First-principles data

Within ωB97M-V//r2SCAN+rVV10 with a CCSD(T) cluster correction, the reaction O-SiHMe2* + H2O → O-SiMe2(OH)* + H2 (co-reactant's ligand exchange; following O-H* + SiH2Me2 → O-SiHMe2* + H2; the grafted Si is bonded to one O of the surface) on amorphous SiO2 with 4.1×10¹⁴ OH/cm² (lateral cell area of 1.45 nm²) (remark: not checked against measurements; one patch of a glass that a learned potential made) is found to have an adsorption energy before reaction (negative if bound) of -0.48 eV, a reaction energy (from the separated reactants to the separated products) of -1.27 eV, a reaction energy (from the separated reactants to the adsorbed products, before desorption) of -1.31 eV and a desorption energy of the gaseous product of 0.05 eV.
Within ωB97M-V//r2SCAN+rVV10 with a CCSD(T) cluster correction, the etch step (*Si)2SiF2 + H2O(g) → (*Si)SiF2(OH) + *SiH (H2O breaking the Si-Si back bond; once the site has reacted with 1 HF) on Si(111), with one H on each top Si atom (1.15 nm² cell) (remark: not checked against measurements) is found to have an adsorption energy before reaction (negative if bound) of -0.20 eV and a reaction energy (from the separated reactants to the product) of -0.82 eV.
The etch step (*Si)2GeCl2 + Cl2(g) → (*Si)GeCl3 + *SiCl (Cl2 breaking the Ge-Si back bond; once the site has reacted with 1 Cl2) on Si0.5Ge0.5(100)-(2×1) with one Cl per dimer atom (reactant-state bonds at one Ge centre: r(Ge–Cl) = 2.14/2.24 Å, r(Ge–Si) = 2.37/2.46 Å, cell area = 1.22 nm²) was studied in r2SCAN+rVV10 (remark: not checked against measurements; includes the strain of a crowded layer; one random arrangement of the alloy), where its adsorption energy before reaction (negative if bound) equals -0.21 eV and its reaction energy (from the separated reactants to the product) equals -2.51 eV.
The etch step HBr(g) → Br (on 1 Hf) + H (on 1 O) (HBr splitting its H-Br bond, starting over Hf and O) on hydroxylated monoclinic HfO2 (-111) surface with 2.3 terminal OH/nm² and 2.3 bridging OH/nm² (A = 1.31 nm² per surface cell) was studied in RPBE//r2SCAN+rVV10 (remark: not checked against measurements), where its adsorption energy before reaction (negative if bound) equals 0.04 eV and its reaction energy (from the separated reactants to the product) equals -0.94 eV.